DFT results

the reaction SiI3* → SiI2* + I* on Si-terminated TaSi2(10-12) by harmonic transition-state theory on RPBE//rev-vdW-DF2 (remark: the surface itself rearranges) => log10 of the site-normalized backward rate constant in s⁻¹ at unit coverages, 300 °C 9.8